When anti-CdCl2-type diyttrium carbide is calculated with PBE, the computed band gap is 0.00 eV. Experimentally, it has a band gap of 0 eV (metallic, no gap).